Computed values

rutile GeO$_2$ (P42/mnm) with Si at 2.08% of the Ge positions and a dopant density of 7.5 × 10²⁰ /cm³, without spin-orbit coupling, periodic arrangement of neutral dopant atoms, undoped bulk r2SCAN cell dimensions / DFT (r2SCAN) (remark: the same calculation in HSE06 missed its lab check) / calculated change in the band gap on doping (between the host-like band edges): 0.001 eV